Calculated properties

When adsorbed CCCHCC on Ru(10-11) is calculated with optB88-vdW//rev-vdW-DF2 (remark: the same calculation in rev-vdW-DF2 missed its lab check), the formation energy (against CH4(g) and H2(g)) is 5.60 eV.

We ran rev-vdW-DF2 on AlF2 adsorbed on Pt(111) (remark: this method missed its lab check) and found that its formation energy (against Al(s), HF(g) and H2(g)) is -4.33 eV.